r²SCAN+rVV10 gives the (110) surface of In3AlAs4 [P-43m] (ending in InAlAs2 over As, from the bulk band edges) an ionization energy of 5.31 eV. HSE06 gives the (010) surface of Sr2InIrO6 [P21/c] (ending in O over O and SrO, from the bulk band edges) an ionization energy of 6.03 eV. r2SCAN gives the (11-20) surface of hexagonal Na1 S7 Si1 Sm3 [No. 173] (top layer a half layer of Na<sub>2</sub>Si<sub>2</sub>S<sub>2</sub>, then 2 S, from the bulk band edges) (remark: 4f levels left out) an ionization energy of 5.82 eV. r2SCAN predicts that the (101) surface of tetragonal Cd2 Ge1 P4 Sn1 [No. 82] (top layer a half layer of P, then Cd, P and Sn, from the bulk band edges) has an ionization energy of 4.85 eV. r2SCAN predicts that the (01-1) surface of triclinic Cu3 La8 O16 [No. 1] (top layer La, then O and O, from the bulk band edges) has an ionization energy of 3.37 eV. HSE06 predicts that the (110) surface of chalcopyrite-type ZnSiP<sub>2</sub> (top layer ZnSiP<sub>2</sub>, then ZnSiP<sub>2</sub>, from the bulk band edges) has an ionization energy of 5.90 eV. r2SCAN gives the (110) surface of half-Heusler TiPtSn [F-43m] (ending in TiPtSn over TiPtSn, from the bulk band edges) an ionization energy of 4.73 eV. r²SCAN+U gives the (001) surface of Sr3CaMn2O8 [P4mm] (ending in O over Sr, MnO2 and Ca, from the bulk band edges) an ionization energy of 3.89 eV. HSE06 gives the (10-11) surface of hexagonal C1 Cs1 F1 O3 Pb1 [No. 187] (top layer 2 O, then C, from the bulk band edges) an ionization energy of 6.07 eV. r2SCAN gives the (101) surface of tetragonal As1 Nd1 O1 Zn1 [No. 129] (top layer As, then ZnO, from the bulk band edges) (remark: 4f levels left out) an ionization energy of 4.77 eV. r²SCAN+rVV10 gives the (110) surface of tetragonal ordered CaTe<sub>0.2</sub>Se<sub>0.8</sub> [No. 87] (top layer CaSe, then CaSe and CaSe, from the bulk band edges) an ionization energy of 4.81 eV. r2SCAN gives the (100) surface of tetragonal Gd1 Na1 O2 [No. 141] (top layer Gd1 Na1 O2, then Gd1 Na1 O2, from the bulk band edges) an ionization energy of 4.55 eV.